Ba$_2$Ge$_4$NiPtRu$_2$ (space group P$\bar{4}$m2), +0.75% biaxial strain in the (001) plane
functional: r²SCAN
lattice strain perpendicular to the (001) planes: -1.139 %

GaTiZnZr (space group I$\bar{4}$m2), -2.4% biaxial strain in the (001) plane
functional: r²SCAN
lattice strain perpendicular to the (001) planes: 2.982 %